Hg5S3Te2 [I-4m2] / PBEsol / elastic stiffness coefficient c44 19.11 GPa / Poisson's ratio (Hill) 0.376 / longitudinal sound velocity v_l (polycrystalline) 2.994 km/s / transverse sound velocity v_t of the polycrystalline aggregate 1.334 km/s / θ_D^el 146.3 K
Cu2ZnCl4 [P-42m] / GFN1-xTB (tight binding) / elastic stiffness coefficient c44 12.42 GPa / maximum phonon frequency at Γ (simulation cell) 256.7 cm-1 / Poisson's ratio (Hill) 0.349 / longitudinal sound velocity v_l (polycrystalline) 3.222 km/s / transverse sound velocity v_t of the polycrystalline aggregate 1.550 km/s / θ_D^el 182.3 K
LiTiNO [P-6m2] / PET-MAD-S 1.6 (machine-learned potential) / elastic stiffness coefficient c44 117.0 GPa / Poisson's ratio (Hill) 0.318
Sn2Si3Ge5 [R3m] / GFN1-xTB (tight binding) / elastic stiffness coefficient c44 25.63 GPa / Poisson's ratio (Hill) 0.305 / empirical-model Hv 4.604 GPa / longitudinal sound velocity v_l (polycrystalline) 4.880 km/s / transverse sound velocity v_t of the polycrystalline aggregate 2.584 km/s / θ_D^el 294.4 K